Computed values

| compound | symmetry | system | method | remark | result | experiment |
|---|---|---|---|---|---|---|
| orthorhombic praseodymium lutetium oxide PrLuO3(100) | #62 | - | HSE06, as a correction to r2SCAN | about 0.3 eV more on a face of like energy; 4f levels left out | HSE06 electron affinity 0.41 eV; ionization energy (HSE06) 6.58 eV | - |
| hexagonal intermetallic ThFe3Al2 | #191 | - | r2SCAN meta-GGA | - | bulk modulus B 108 GPa | - |
| orthorhombic intermetallic WCr(010) | #65 | - | the study of adsorption in BEEF-vdW (on RPBE's structures) | - | BEEF-vdW ensemble uncertainty in the O adsorption energy 0.18 eV; BEEF-vdW ensemble uncertainty in the N adsorption energy 0.22 eV; spread of the difference between the N* and O* binding energies across the BEEF-vdW ensemble 0.28 eV | - |
| monoclinic CrSO4F | #15 | neutral vacancy on the O sublattice | r2SCAN+U | - | change in total supercell magnetisation on introducing a vacancy 0.00 Bohr magnetons | - |
| cubic intermetallic Pd3Al(111) | #221 | - | r2SCAN meta-GGA | - | vacuum work function 4.87 eV | - |
| rhombohedral intermetallic ZrCo4Ga3 | #166 | - | r2SCAN meta-GGA | - | maximum atomic magnetic moment μ_max 1.06 Bohr magnetons; saturation magnetisation μ_0M_s 0.00 T; absolute DOS spin polarization at EF 0.00 %; energy of the lowest non-ferromagnetic order relative to the ferromagnetic state -38 meV per magnetic atom | - |
| monoclinic potassium chromium sulfide KCr3S5 | #12 | element: Cr | r2SCAN+U+V (U and V by linear response) | - | largest magnetic moment on any atom calculated with r2SCAN+U+V 3.07 Bohr magnetons | - |
| liberite (BeLi2SiO4) | - | (010) slab | r2SCAN+rVV10 | - | depth of the conduction band minimum below the vacuum level in semilocal DFT 0.17 eV; semilocal IP 7.08 eV | - |
| monoclinic copper titanium selenide Cu2TiSe3(20-1) | #12 | - | the study of adsorption in HSE06+D4 (starting from r2SCAN+rVV10's structures) | - | ΔE_O* (HSE06+D4) 1.03 eV; ΔE_S* (HSE06+D4) 0.71 eV; HSE06-D4 adsorption energy of O relative to that of S 0.317 eV | - |
| orthorhombic intermetallic Ca2Ga3(112) | #71 | - | r2SCAN meta-GGA | - | r2SCAN energy change on adsorption of H2 without dissociation -0.13 eV | - |
| monoclinic platinum gallium germanide Pt11GaGe24 | #10 | - | r2SCAN meta-GGA | - | bulk modulus B 108 GPa | - |
| rhombohedral intermetallic Sc2MnFe3(0001) | #166 | - | r2SCAN meta-GGA | - | surface energy γ 1.91 J/m² | - |
| monoclinic ordered In0.875Al0.125Sb3S6 | #8 | - | HSE06+D3 | - | magnetization M 0.00 μ_B/atom | - |
| tetragonal ordered Mg0.25Hg0.25Zn0.5Se | #121 | Ni in an interstitial position | the study of a defect in HSE06 (with r2SCAN+rVV10's lattice and size correction) | - | HSE06 donor ionization energy 0.16 eV; min(ET − EV, EC − ET) for the deepest defect level in HSE06 0.55 eV | - |
| delafossite InAgO2(01-12) | - | - | r2SCAN+rVV10 | - | surface energy γ 0.96 J/m² | - |
| tetragonal silver zinc gallium sulfide AgZn2GaS4 | #121 | - | HSE06 hybrid DFT | - | computed smallest direct gap 2.72 eV; computed band gap in the presence of spin-orbit coupling 2.71 eV | - |
| orthorhombic calcium aluminum nitride Ca7Al3N2(100) | #65 | - | r2SCAN meta-GGA | on (100), nearest to Ca | H2 dissociation barrier relative to the adsorbed molecule at the r2SCAN level 0.04 eV; energy of the H2 dissociation transition state with the r2SCAN functional -0.02 eV | - |
| chalcopyrite AlAgSe2(110) | #122 | - | r2SCAN meta-GGA | - | surface energy γ 0.42 J/m² | - |
| trigonal bismuth manganese oxide BiMn2O6 | #162 | - | r2SCAN meta-GGA | - | maximum atomic magnetic moment μ_max 2.42 Bohr magnetons; saturation magnetisation μ_0M_s 0.00 T; energy of the lowest non-ferromagnetic order relative to the ferromagnetic state -23 meV per magnetic atom | - |
| monoclinic NdIO5 | #15 | substitutional Zr on the Nd site | the study of a defect (r2SCAN, against HSE06's band edges) | - | defect formation energy E_f (EF at midgap, most favorable chemical potentials) 1.05 eV; defect formation energy E_f (most stable site, EF at mid-gap, growth conditions favoring the defect) 1.05 eV | - |
| tetragonal Fe5SiB2(112) | #140 | - | r2SCAN meta-GGA | - | surface energy γ 2.39 J/m² | - |
| trigonal barium copper tin sulfide BaCu2SnS4 | #152 | - | r2SCAN meta-GGA | - | density ρ 4.58 g/cc; energy above the convex hull of competing phases -14 meV per atom; atomization energy per atom 4.07 eV atom⁻¹ | BaCu2SnS4 (trigonal, P31): density 4.616 g/cm³ (X-ray density from lattice parameters) |
| monoclinic lanthanum copper selenide LaCuSe2 | #14 | - | r2SCAN+rVV10 | - | modulus of rigidity 35 GPa; modulus of elasticity 88 GPa | - |
| orthorhombic K2N2O5(100) | #46 | - | r2SCAN meta-GGA | perhaps lowered by a distortion | surface energy γ 0.18 J/m² | - |
| monoclinic yttrium indium sulfide Y3In5S12 | #11 | - | r2SCAN meta-GGA | - | modulus of rigidity 27 GPa; modulus of elasticity 70 GPa | - |
| orthorhombic thallium copper tin telluride Tl2Cu2SnTe4 | #42 | - | HSE06 with spin-orbit coupling where it matters, at 300 K | - | HSE06 hole DOS mass 0.91 m_e | - |
| tetragonal lutetium manganese germanide LuMn2Ge2 | #139 | - | r2SCAN meta-GGA | - | volume 17.2 Å³ per atom | - |
| MgHf5N5 | C2/m | (010) surface | r2SCAN meta-GGA | - | vacuum work function 2.61 eV | - |
| B4C | Cm | - | HSE06 hybrid DFT | - | computed smallest direct gap 4.13 eV | B4C (rhombohedral, R-3m): band gap 2.1 eV (298 K, listed as direct) |
| monoclinic indium gallium telluride InGaTe3 | #9 | - | HSE06 hybrid DFT | - | volume 34.9 Å³ per atom | - |
| monoclinic SnCdAg2Te3Se | #8 | - | r2SCAN+rVV10 | - | volume 31.8 Å³ per atom | - |
| Ca7Bi3N2 | Cmmm | - | r2SCAN meta-GGA | - | heat of formation -1.10 eV atom⁻¹ | - |